Simulation summary

Task: estimate the r²SCAN+rVV10 result for a germanium atom occupying a silicon lattice site in CaNi3Si2 (P6/mmm, hexagonal) (1 of 12 replaced) (remark: doubtful: it includes the strain energy of another functional's geometry).
Answer: ΔE_sub 0.48 eV